Simulation summary

1. cubic TiN(100) on top of cubic CaSe(100): r2SCAN+rVV10 with HSE06 band edges (remark: this method failed a lab check: a barrier's change between two metals on one substrate) electron barrier height 0.216 eV, hole barrier height 2.63 eV
2. film of cubic RbCl(100) on B1 LuN(100): r2SCAN+rVV10 with HSE06 band edges valence-band edge of the film above that of the substrate -4.35 eV, conduction-band edge of the film above that of the substrate 0.882 eV
3. hexagonal LaZn5(10-10) on top of cubic Ge(110), fit 3: r2SCAN+rVV10 with HSE06 band edges (remark: this method failed a lab check: a barrier's change between two metals on one substrate) electron barrier height 0.641 eV, hole barrier height 0.0302 eV
4. interface of PbTiO3 with CaSn0.75Ge0.25O3 grown on CaTiO3(001): a dielectric-dependent hybrid+SOC valence-band edge of the first layer above that of the second layer 2.12 eV, calculated bandgap of the first layer 2.16 eV, calculated bandgap of the second layer 5.07 eV